Relaxed structures from a DFT study of the aqueous cleavage of the Si-O bond of Si(OH)3-OSi(OH)F2 (a cluster model of SiO2) by water (helped by H3PO4); 3 further explicit waters

They can include metastable forms and fragments. Learned potentials proposed many of the starting structures.

An intermediate (2 F, 15 H, 13 O, 1 P and 2 Si atoms, singlet), relaxed in B3LYP-D4 in a continuum of water:
33
pbc="F F F"
O 2.215 2.093 0.468
Si 1.888 1.537 -1.01
F 2.04 2.797 -1.984
F 3.052 0.522 -1.45
O 0.442 0.862 -1.126
Si -0.23 -0.342 -2.358
O -1.734 0.412 -2.216
O 0.882 0.272 -3.446
O -0.858 -1.581 -3.383
O -3.506 -1.033 -0.789
O -1.062 -0.155 3.239
P -1.135 -0.374 1.726
O -2.487 -1.055 1.471
O -1.049 0.982 0.966
O 0.067 -1.257 1.276
O 2.46 0.058 2.199
O 0.926 0.954 4.232
O 0.211 -1.535 -1.216
H 2.344 1.404 1.174
H 1.819 -0.606 1.873
H 0.919 -0.214 -4.283
H -1.385 -1.263 -4.128
H -3.541 -1.929 -1.162
H 0.164 -1.397 0.24
H -0.221 0.347 3.663
H -1.724 1.271 -1.768
H -0.44 0.996 0.143
H 3.318 -0.391 2.255
H -2.896 -0.517 -1.384
H 0.854 1.921 4.191
H 1.633 0.707 3.583
H -0.057 -2.428 -1.483
H -2.909 -1.056 0.486
